Computed values

| Compound | Space group | Case | Theory | Remark | Surface energy σ [J m⁻²] |
|---|---|---|---|---|---|
| V2MgB6 | P63/mmc | (30-34) slab | DFT-PBEsol | - | 3.08 |
| Li2(OH)Cl | Pnma | (210) surface | DFT (r2SCAN) | - | 0.30 |
| AlVO4-type AlPO4 | P-1 | (01-1) surface | DFT (r2SCAN) | - | 0.60 |
| Cs3Sb2Br6Cl3 | P-3m1 | (10-13) slab | r2SCAN+rVV10 | - | 0.21 |
| GaAgS2 | P3m1 | (11-21) slab | DFT (r2SCAN) | - | 0.30 |
| Mg2SiO4 | P-3m1 | (11-22) slab | DFT (r2SCAN) | - | 1.72 |
| Sc4Ba3O9 | R-3 | (01-12) slab | DFT (r2SCAN) | - | 0.93 |
| Fe8Mn | I4/mmm | (631) slab | DFT (r2SCAN) | - | 2.53 |
| ordered InZr1.5Ti0.5S4 | R-3m | (0001) slab | DFT (r2SCAN) | - | 0.06 |
| HfN | R-3m | (01-12) surface | DFT (r2SCAN) | - | 1.93 |
| Be4SiC3 | R-3m | (0001) slab | DFT (r2SCAN) | - | 1.53 |
| BiNbTa6 | Pmm2 | (100) slab | DFT (r2SCAN) | - | 2.16 |
| Os3V2Ti3 | R-3m | (13-41) slab | DFT (r2SCAN) | - | 3.17 |
| Ru3B | P6322 | (20-21) slab | DFT (r2SCAN) | - | 2.04 |
| TlZr2O2 | I4/mmm | (105) surface | DFT (r2SCAN) | - | 1.16 |
| Ni4HgO5 | R-3m | (01-18) slab | r2SCAN+U | - | 0.82 |
| MoCrO3 | R-3 | (01-12) slab | r2SCAN+U | - | 1.57 |
| Mn5SiO12 | Cmmm | (110) surface | r2SCAN+U | may be polar | 1.47 |
| Tc2CrO2F7 | C2/c | (11-2) slab | r2SCAN+U | - | 1.06 |
| Ti3Mn3Ge2Si | P-62m | (20-21) surface | DFT (r2SCAN) | - | 1.95 |
| Al4Mn2Lu | I4/mmm | (110) slab | DFT (r2SCAN) | - | 1.40 |
| Ti2Mn2BiSr3O12 | Cc | (100) slab | DFT (r2SCAN) | - | 1.18 |
| La2CuAlO6 | P21/c | (010) surface | r2SCAN+U | - | 1.44 |
| AuLi8 | I4/mmm | (310) slab | DFT (r2SCAN) | - | 0.50 |